Calculated properties

1. α-KrF2(110) surface in I4/mmm: r2SCAN+rVV10 ionization energy 8.50 eV